Simulation summary

Calculations on the (110) face of GaMnNiRh (space group F-43m, #216) (thickness t = 4.2 Å) with HSE06 yield a net magnetic moment of 1.35 μB/atom.

With PBEsol, we obtain for the (110) face of AuFe2Pd3 (space group P4/mmm, #123) (thickness t = 7.7 Å) a net magnetic moment of 1.17 μB/atom.

Calculations on the (100) face of Ni2Pu2Sn (space group P4/mbm, #127) (thickness t = 3.5 Å) with PBEsol+SOC (remark: not the ground state) yield a net magnetic moment of 2.03 μB/atom.

Calculations on SrEuMg2Bi4 (space group Cmcm) with r²SCAN yield a net magnetic moment of 0.86 μB/atom.

Calculations on a thin film exposing the (010) face of Cu2NiTi (thickness ≈ 8 Å, indices referred to the ordered cell, Co substituted for the outermost Cu) with r²SCAN (remark: doubtful) yield a net magnetic moment of 0.22 μB/atom.

Calculations on the (10-10) surface of Cr3Fe3GeAs2 (space group P-62m) (10.2 Å film) with PBEsol yield a net magnetic moment of 1.00 μB/atom.

Calculations on Cu2MnNi (space group I4/mmm, #139) with r²SCAN yield a net magnetic moment of 1.08 μB/atom.

In the lab, CoNi3 (Fm-3m) shows a saturation moment per atom of 0.9 μB (extrapolated to 0 K and infinite field, magnetic induction). Calculations on CoNi3 (space group R-3m, #166) with HSE06 yield a net magnetic moment of 1.10 μB/atom.

With PBEsol, we obtain for the (11-20) face of CoPd3 (space group R-3m, #166) (thickness t = 6.7 Å) a net magnetic moment of 0.73 μB/atom.

Calculations on the (001) surface of Mn2Pd3 (space group I4/mmm) (15.5 Å film) with PBEsol+SOC (remark: not the ground state) yield a net magnetic moment of 1.81 μB/atom.

Calculations on a freestanding sheet of C2CuF6O6S2 (space group P-1, #2) (2-layer slab) with rVV10 yield a net magnetic moment of 0.06 μB/atom.

Calculations on the (110) face of Pd2Ti3 (space group P4/mmm, #123) (thickness t = 8.0 Å) with r2SCAN+rVV10 yield a net magnetic moment of 0.43 μB/atom.

Calculations on F6MoV (space group R-3, #148) with HSE06 yield a net magnetic moment of 0.62 μB/atom.

With HSE06, we obtain for the (11-20) face of CoPt3 (space group R-3m, #166) (thickness t = 4.1 Å) a net magnetic moment of 1.02 μB/atom.

Calculations on ordered Mn3Ge0.5Sn0.5 (space group Pm-3, #200) with r²SCAN yield a net magnetic moment of 2.82 μB/atom.

With r²SCAN, we obtain for the (010) face of AuFeLa3 (space group C2/m, #12) (thickness t = 7.7 Å) a net magnetic moment of 0.10 μB/atom.

Calculations on the (110) face of rocksalt CeSb (thickness t = 13.3 Å) with PBEsol+SOC yield a net magnetic moment of 0.37 μB/atom.

With r²SCAN, we obtain for a thin film exposing the (110) face of CoGaMnNb (ca. 10 Å thick) a net magnetic moment of 0.92 μB/atom.

With PBEsol, we obtain for CoMn4Ti5 (space group P4/mmm, #123) a net magnetic moment of 0.18 μB/atom.

Calculations on a thin film exposing the (0001) face of PdRh (film thickness ca. 9 Å, {0001} surface in the underlying hexagonal setting, Ni substitution at the outermost Pd positions) with r²SCAN yield a net magnetic moment of 1.04 μB/atom.

With HSE06, we obtain for a thin film exposing the (10-10) face of As2CuZr6 (thickness ≈ 13 Å, indices referred to the ordered cell, Ti substituted for the outermost Zr) a net magnetic moment of 0.29 μB/atom.

Calculations on the (110) surface of TaMn2Ge (space group Fm-3m) (6.2 Å film) with WC yield a net magnetic moment of 1.23 μB/atom.

Calculations on the (110) face of AgCoCu4 (space group P4mm, #99) (thickness t = 3.7 Å) with r²SCAN yield a net magnetic moment of 0.34 μB/atom.

Calculations on Ag2DyIn (space group Fm-3m, #225) with PBEsol+SOC yield a net magnetic moment of 1.17 μB/atom.